First-principles data

1. Sn2Cd2SSe3 (Pm), on the lattice of Sn2Ge2SSe3: rev-vdW-DF2 average nearest-neighbor distance ⟨dNN⟩ 2.729 angstrom, ⟨dNN⟩ (Cd site, 3-fold coordination) 2.757 angstrom
2. Pd3Sn (P-6m2), +2.4% biaxial strain in the (0001) plane, other dimensions held: LDA average nearest-neighbor distance ⟨dNN⟩ 2.708 angstrom, shortest Pd–neighbor distance in the first coordination shell 2.688 angstrom, first-shell Pd bond distance (max.) 3.076 angstrom
3. rock-salt AlAs, (001) in-plane biaxial strain of +3%, no out-of-plane cell relaxation: GGA-PBEsol average nearest-neighbor distance ⟨dNN⟩ 2.626 angstrom, shortest As–neighbor distance in the first coordination shell 2.626 angstrom, first-shell As bond distance (max.) 2.704 angstrom
4. TaNbC2 (P4/mmm, No. 123), (110) in-plane biaxial strain of +1.5%, no out-of-plane cell relaxation: GGA-PBEsol average nearest-neighbor distance ⟨dNN⟩ 2.222 angstrom, shortest C–neighbor distance in the first coordination shell 2.222 angstrom, first-shell C bond distance (max.) 2.255 angstrom